compound; space group; functional; remark; top zone-centre optical mode [1/cm]
Cd3Hg2S5; R3m; SevenNet-l3i5+D3(BJ) (machine-learned potential); without LO-TO splitting; 291